DFT results

[PBE0-D3(BJ) on r²SCAN+rVV10 geometries] low-k organosilicate glass (SiCOH) with a 2:3 CH3:Si ratio (Si27C18O45H54 supercell), reaction Si-CH3 + HCl → Si-Cl + CH4 of one molecule with one Si-CH3 bond, one site picked for a low-lying TS, d(Si–C) = 1.83 Å, attacked Si bound to 3 O + 1 C, leaving C to 3 H + 1 Si, ∠Si–C–X = 111°, 111°, 111° (remark: barely checked against measurements; the glass is a bond-switching model; probably about 0.2 eV too low, to judge by coupled cluster on molecules): TS energy (relative to the isolated molecule and bare glass) = 1.47 eV, barrier height from the molecule's lowest-energy configuration adjacent to the bond = 1.66 eV